Crystal	Space group	Case	Theory	Remark	Result
(101̄0) α-quartz SiO₂ bearing 7.6 vicinal OH groups per nm²	-	etch step (*O)Si(OH)3 + H2O(g) → *OH + Si(OH)4(g) (H2O breaking the last Si-O back bond, with a neighbouring group of the surface as the proton's relay; once the site has reacted with 2 H2O), 1.31 nm² slab model	transition-state theory on HSE06-D3(BJ)//r2SCAN+rVV10 with a CCSD(T) cluster correction	r2SCAN+rVV10 missed its lab check on barriers	log10 of the forward rate per vacant site (s⁻¹) from the gas at a reactant partial pressure of 1 Torr and 25 °C -22.6; log10 of the forward rate per vacant site (s⁻¹) from the gas at a reactant partial pressure of 1 Torr and 250 °C -12.4; log10 of the forward rate per vacant site (s⁻¹) from the gas at a reactant partial pressure of 1 Torr and 600 °C -6.9; base-10 logarithm of the first-order rate constant in s⁻¹ for reaction of the adsorbed reactant at 25 °C -22.4; base-10 logarithm of the first-order rate constant in s⁻¹ for reaction of the adsorbed reactant at 250 °C -7.4; base-10 logarithm of the first-order rate constant in s⁻¹ for reaction of the adsorbed reactant at 600 °C 0.5
p(2×2) buckled-dimer reconstruction of clean Si(100)	-	band of the C-C stretch of CH bonded to two C and Hf (mixed with the bend of CH bonded to two C and Hf; the higher in wavenumber of 2 such; 2 modes per cell) at the reacting site after the step HfCp(NMe2)3 → Hf(C5H5)(NMe2)2* + NMe2*, A_cell = 1.2 nm²	PBEsol	the product may have lower forms	average length of the bonds undergoing the stretching vibration 1.420 Å
elementary step Ni(CH₂CHCH₂)₂* → Ni(CH₂CHCH₂)(CH₂CCH₂)* + H* on NiSi₂(111) (Si termination) with CH₂CHCH₂ pre-adsorbed at 5.2 per nm²	-	lateral cell area: 1.15 nm²	rev-vdW-DF2	the layer has a lower arrangement that the search missed; the surface itself rearranges; the search may have missed a lower arrangement of the layer	length of the breaking C-H bond in the transition state 1.22 Å; TS imaginary mode frequency with a frozen slab (absolute value) 293 1/cm; total net Bader charge of the adsorbed species in the TS geometry -0.85 e; zero-point energy correction to the forward activation energy -0.14 eV
Al on Hf's site near the interface of monoclinic HfO2(001) on amorphous SiO2	-	depth 0.6 Å into m-HfO₂ measured from interface 2, 7 O neighbours	r2SCAN	one site in one model; shallow levels aren't counted	preferred charge state with EF at the top of the valence band of monoclinic HfO₂ 0.00 e; stable charge state for a Fermi level at the conduction band bottom of monoclinic HfO₂ -1 e
the reaction Rh(EtCp)(cod)* → Rh(EtCp)* + cod* on Rh(111) precovered with 7.6 O per nm²	-	1.57 nm² cell, cod: 1,5-cyclooctadiene	RPBE//rev-vdW-DF2	includes a transfer of charge that depends on the cell, and is probably overstated; the layer has a lower arrangement that the search missed; the search may have missed a lower arrangement of the layer; the path may rise further; only an estimate, as no saddle converged; the reactant is unbound in this method, so this means little	barrier height from the adsorbed reactant to the transition state 1.65 eV
AlN	F-43m	Be on Al's site at the intrinsic stacking fault on (111), charge -1	r2SCAN (VASP)	not checked against measurements; uncertain by about 0.02 eV from the potential step across the fault	dopant segregation energy at the site closest to the fault plane, taken from the side of the polar fault with the lower dopant energy, negative values meaning segregation is favored 0.235 eV; dopant segregation energy at the most favorable site near the fault, taken from the side of the polar fault with the lower dopant energy, negative values meaning segregation is favored -0.001 eV
amorphous Al₂O₃ bearing 7.2 OH groups per square nanometer	-	Al atom (in C2H6Al; bonded to 2 C, and to 2 O of the surface) of the adsorbed product of the step O-H* + AlMe3 → O-AlMe2* + CH4, areal coverage of 0.90 per square nanometer	HSE06 ΔSCF on r2SCAN+rVV10 geometries	its lab check passed, but had no case like this; one small patch, and a learned potential made the glass; the surface is metastable, as it has a lower form; its calibration, in a metal, may not carry over; the product may have lower forms	BE(Al 2p3/2) relative to E_vac of the surface prior to adsorption (single-line experimental calibration) 78.55 eV
dimerized Si₀.₅Ge₀.₅(100)-(2×1) with all dimer atoms singly capped by chlorine	-	etch step (*Si)2SiCl2 + HCl(g) → (*Si)SiCl3 + *SiH (HCl breaking the Si-Si back bond; once the site has reacted with 1 HCl), reactant geometry at Si: r(Si–Cl) = 2.06, 2.07 Å and r(Si–Si) = 2.36, 2.38 Å, scissile bond 2.38 Å, A_cell = 1.22 nm²	r2SCAN+rVV10	includes the strain of a crowded layer; one random arrangement of the alloy; other bonds change too	ZPE correction to Ea (adsorbed state → TS) -0.06 eV; change in zero-point energy from the separated reactants to the transition state -0.05 eV; ΔZPE_rxn (separated reactants → product) 0.02 eV